PET-OMat-S (machine-learned potential) run on AuTa₂Zn [#123] finished: bulk modulus B_0 = 168 GPa
SevenNet-l3i5+D3(BJ) (machine-learned potential) run on Mo₂S₅TeW [#156] finished: bulk modulus B_0 = 63 GPa
DFT (PBEsol) run on CaIr₆LaTi₄ [#139] finished: bulk modulus B_0 = 174 GPa
PET-OMAD-S (machine-learned potential) run on LaSi₂Zn₂ [#123] finished: bulk modulus B_0 = 83 GPa
PET-OMat-S+D3(BJ) (machine-learned potential) run on MgCdZn3Se5 [R3m] finished: bulk modulus B_0 = 56 GPa
DFT (PBEsol) run on ScTiCu4GeAl [P4/mmm] finished: bulk modulus B_0 = 133 GPa
DFT (PBEsol) run on BaBi₂O₆ [#162] finished: bulk modulus B_0 = 75 GPa
SevenNet-l3i5 (machine-learned potential) run on Ti2CuC [P63/mmc] finished: bulk modulus B_0 = 131 GPa
DFT (PBEsol) run on Au₄HfMg₂Zr [#123] finished: bulk modulus B_0 = 133 GPa
DFT (PBEsol) run on MgLaAu2Zn2 [P-3m1] finished: bulk modulus B_0 = 86 GPa
DFT (PBEsol) run on AsBaH [#160] finished: bulk modulus B_0 = 33 GPa
PET-MAD-S 1.6 (machine-learned potential) run on Rh2PtCu2Al3 [Cmm2] finished: bulk modulus B_0 = 167 GPa